1. BiZnF6 [P-31c], (10-11) facet, outermost layer F, subsurface F, F and Bi and, on the other side, outermost layer F, subsurface F, ZnF and Bi: r2SCAN meta-GGA mean surface excess energy per unit area 0.32 J/m², azimuthally averaged mean surface stress (tensile > 0) -0.2 N/m
2. Sr2RhIrO6 [C2/m], (001) surface, ending in half a plane of SrO over O and Rh and, on the other side, ending in half a plane of SrO over O and Ir: r2SCAN meta-GGA mean surface excess energy per unit area 1.53 J/m², azimuthally averaged mean surface stress (tensile > 0) 1.0 N/m
3. CaIr2P2 [P3221], (0001) facet, outermost layer a half layer of Ir, subsurface P: r2SCAN meta-GGA mean surface excess energy per unit area 1.54 J/m², azimuthally averaged mean surface stress (tensile > 0) 0.7 N/m
4. Dy3InS6 [Pnnm], (1 1 0) facet, outermost layer In2S3 (out of In2S4), subsurface S and, on the other side, outermost layer S (out of In2S4), subsurface S: r2SCAN meta-GGA mean surface excess energy per unit area 0.79 J/m², occupied surface-state level above the bulk VBM 0.76 eV, azimuthally averaged mean surface stress (tensile > 0) 1.1 N/m
5. C14 WBe2 [P63/mmc], (10-10) surface, ending in 2 Be over 2 Be and W2Be and, on the other side, ending in 2 Be over W2Be: r2SCAN meta-GGA mean surface excess energy per unit area 3.51 J/m², azimuthally averaged mean surface stress (tensile > 0) 2.4 N/m
6. BaNiSn2Ge [I4mm], (001) surface, ending in half a plane of Ba over Ge and, on the other side, ending in half a plane of Ba over Ni: r2SCAN meta-GGA mean surface excess energy per unit area 0.93 J/m², azimuthally averaged mean surface stress (tensile > 0) -0.1 N/m
7. ScFe4Si2 [Pnnm], (0 1 0) facet, outermost layer Fe, subsurface Fe and Si and, on the other side, outermost layer Sc, subsurface Fe: r2SCAN meta-GGA mean surface excess energy per unit area 2.19 J/m², azimuthally averaged mean surface stress (tensile > 0) 0.3 N/m
8. Pd3Se2 [R32], (11-20) surface, ending in 2 Se over 2 Pd and, on the other side, ending in Pd over 2 Pd: r2SCAN meta-GGA mean surface excess energy per unit area 0.77 J/m², azimuthally averaged mean surface stress (tensile > 0) 0.3 N/m